DFT results

formula; space group; method; remark; formation energy [eV per atom]
NiLi7; No. 225; SCAN; doubtful: it includes the strain energy of another functional's geometry; 0.11
ordered Ge0.375Si0.625; No. 160; HSE06; -; 0.02
MgCd4Hg3Te8; No. 156; r²SCAN+D3(BJ); -; -0.45
Pd10ZnCd; C2/m; r²SCAN+SOC; doubtful: it includes the strain energy of another functional's geometry; -0.22
Ge3P4; No. 159; PET-MAD-S 1.6 (machine-learned potential); -; 0.16
CaIn2Se4; No. 227; WC; doubtful: it includes the strain energy of another functional's geometry; -0.85
Ti2Ru3Al; No. 123; HSE06; -; -1.01
BSe; No. 42; vdW-DF3-opt2; doubtful: it includes the strain energy of another functional's geometry; -0.16
LaPd2B2C; I4/mmm; WC; -; -0.55
LaTi2TaO8; No. 119; PBEsol; -; -3.02
TiWGe2Si2; No. 5; LDA; doubtful: it includes the strain energy of another functional's geometry; -0.35
Hf2MoCu; No. 225; r2SCAN; -; -0.11
In2AlAs2N; No. 44; PET-OMat-S (machine-learned potential); -; -0.16
Ca3LaY3O9; R3; MACE-MPA-0+D3(BJ) (machine-learned potential); -; -3.45
LiScSSe; No. 156; HSE06; -; -1.86
ordered PdSi0.75Ge0.25; No. 6; HSE06; -; -0.62